{"formula": "F-terminated amorphous HfO2 (6.7 F nm⁻²)", "case": "tricarbonyl(trimethylenemethane)ruthenium adsorbed on a full inhibitor layer of butanethiol (bound by BuSH + F* → C4H9S* + HF; 4.2 per nm²), less one molecule per cell,, in-plane cell area 1.19 nm²", "xc": "transition-state theory on r2SCAN+rVV10", "remark": "not checked against measurements; one patch of a glass that a learned potential made; the slab has a lower form; with estimated vibrations", "Arrhenius activation energy of molecular desorption (250 °C) [eV]": 0.66, "log10 of the prefactor of molecular desorption in s⁻¹ (250 °C)": 17.6, "log10 of the rate constant of molecular desorption in s⁻¹ (150 °C)": 9.6, "log10 of the rate constant of molecular desorption in s⁻¹ (250 °C)": 11.2, "log10 of the rate constant of molecular desorption in s⁻¹ (350 °C)": 12.2}